Calculated properties

1. O₈Pb₃V₂ (R3̄m), (101̄1) facet: r2SCAN meta-GGA ionisation energy 5.68 eV
2. pyroxene CaGe₂MnO₆, (110) facet: r²SCAN+U ionisation energy 5.84 eV
3. MgS₃Zn₂ (Cmc2₁), (100) facet: r2SCAN meta-GGA ionisation energy 6.76 eV
4. F₁₄Nb₂Se (P2₁/c), (100) facet: r²SCAN+rVV10 ionisation energy 10.40 eV
5. 2H-CuScO2 (P63/mmc), (10-10) surface: r2SCAN meta-GGA ionisation energy 4.90 eV
6. Ca₂O₃V (P3̄m1), (101̄2) facet: r²SCAN+U+rVV10 ionisation energy 1.97 eV
7. Fe₂O₅Sr₂ (Fmmm), (111) facet: r2SCAN meta-GGA ionisation energy 3.65 eV
8. SeTe₂Zn₃ (Imm2), (010) facet: r2SCAN meta-GGA ionisation energy 5.49 eV
9. BCsSe₃ (P2₁/c), (110) facet: r2SCAN meta-GGA ionisation energy 3.97 eV
10. beta-O₃TeTl₂, (001) facet: r²SCAN+rVV10 ionisation energy 5.14 eV
11. ordered HgSe₀.₈S₀.₂ (R3m), (112̄0) facet: r2SCAN meta-GGA ionisation energy 5.53 eV
12. Ba3P2 (I-42d), (001) surface: r2SCAN meta-GGA ionisation energy 2.72 eV
13. pyrochlore Ge₂In₂O₇, (100) facet: r2SCAN meta-GGA ionisation energy 7.03 eV
14. Li3VO4 (Pmn21), (010) surface: r2SCAN meta-GGA ionisation energy 6.54 eV
15. Bi₂GeTe₄ (R3̄m), (0001) facet: r²SCAN+rVV10 ionisation energy 5.40 eV
16. La2ZrO5 (Pnma), (210) surface: r2SCAN meta-GGA ionisation energy 5.95 eV
17. GaSiTe (R3̄m), (0001) facet: r²SCAN+rVV10 ionisation energy 5.30 eV
18. O₇PdSm₄ (P1̄), (100) facet: r2SCAN meta-GGA (remark: 4f levels left out) ionisation energy 4.97 eV
19. BrMoS (F4̄3m), (100) facet: r2SCAN meta-GGA ionisation energy 5.13 eV
20. defect chalcopyrite In₂Se₄Zn, (100) facet: r²SCAN+rVV10 ionisation energy 6.08 eV
21. BMgNaO₃ (C2/c), (011) facet: r2SCAN meta-GGA ionisation energy 4.72 eV
22. NbO₈Rb₃ (I4̄2m), (101) facet: r2SCAN meta-GGA ionisation energy 3.79 eV
23. Ca₂Na₃S₆Sb (C2/m), (131) facet: r2SCAN meta-GGA ionisation energy 5.37 eV
24. TlHgSe (C2/m), (201) surface: r2SCAN meta-GGA ionisation energy 4.29 eV